We ran r2SCAN+rVV10//rev-vdW-DF2 on Ir(C2H4)2Cp adsorbed on Ir(100) (remark: the same calculation in rev-vdW-DF2 missed its lab check) and found that its formation energy (against Ir(C2H4)2Cp(g)) is -2.00 eV and its E_form (ref. Ir(s), CH₄(g), H₂(g)) is 9.94 eV. We ran HISS on an interstitial H atom near the interface of Al₂O₃ with Al₀.₂₅Ga₀.₇₅N(0001) (4.6 Å on the Al₂O₃ side of interface 2 (N-face Al₀.₂₅Ga₀.₇₅N(0001̄)/a-Al₂O₃), bonded to 1 O at charge +1 and 1 Al at charge -1, E_F = VBM(Al₀.₂₅Ga₀.₇₅N), reservoir: H₂ molecules) (remark: one site in one model; its depth differs with its charge; not checked against measurements) and found that its defect formation energy in charge state +1 is -2.95 eV. When CHOH(ads) on Ru(101̄5) with an initial EtCp coverage of 1.8 per nm² (cell cross-section 1.69 nm^2) is calculated with r2SCAN+rVV10//rev-vdW-DF2 (remark: the same calculation in rev-vdW-DF2 missed its lab check on clean surfaces), the ΔE_form with CH₄, H₂O and H₂ gases as the energy reference is 0.89 eV. We ran optB88-vdW//rev-vdW-DF2 on SiH₃/Si-terminated Mo₃Si(110) with an Br precoverage of 7.4 nm⁻² (cell cross-section 1.35 nm^2) (remark: the same calculation in rev-vdW-DF2 missed its lab check on clean surfaces; the layer rearranges into a higher form than its reference, and a lower one may exist; an adsorbed state may be short-lived) and found that its formation energy relative to SiH₄(g) and H₂(g) is 0.40 eV and its coverage-induced change in adsorption energy from the clean surface (positive if weaker) is 1.38 eV. When Zn on Hf's site near the interface of amorphous HfO2 on amorphous In3GaZn2O8 (1.7 Å into the amorphous HfO2 from interface 2, at a site bonded to 6 O, Fermi level at the VBM of amorphous In3GaZn2O8, against hcp Zn and hcp Hf) is calculated with HSE06 (remark: one site in one model; not converged with the cell's size; a hybrid's energy for a metal is a doubtful reference; not checked against measurements), the defect formation energy in charge state +2 is 6.30 eV and the defect formation energy in charge state -2 is 12.33 eV. We ran HISS on an interstitial H atom near the interface of HfO₂ with GaN(0001) (0.1 Å into the GaN from interface 2, the N face, (000-1), of GaN against HfO2, bonded to 1 N at charge +1, bonded to 2 Hf at charge -1, Fermi level at the VBM of GaN, against H2 molecules) (remark: one site in one model; the H stays a proton, with its electrons on the stack's own atoms; not checked against measurements) and found that its defect formation energy in charge state 0 is 1.12 eV. We ran HISS on an As vacancy near the interface of pseudomorphic Al0.25Ga0.75As on GaAs(001) (5.0 Å into the Al0.25Ga0.75As from interface 1, at a site bonded to 1 Al + 3 Ga, Fermi level at the VBM of GaAs, against grey As) (remark: one site in one model; not checked against measurements) and found that its defect formation energy in charge state +3 is 3.25 eV, its defect formation energy in charge state +2 is 3.46 eV and its defect formation energy in charge state +1 is 3.42 eV. When Si on Hf's site near the interface of monoclinic HfO2(001) on amorphous SiO2 (0.4 Å into the monoclinic HfO2 from interface 2, at a site bonded to 7 O, Fermi level at the VBM of monoclinic HfO2, against Si and hcp Hf) is calculated with HSE06 (remark: one site in one model; includes a wider rearrangement of the stack; not converged with the cell's size; a hybrid's energy for a metal is a doubtful reference; not checked against measurements), the defect formation energy in charge state -2 is 13.39 eV.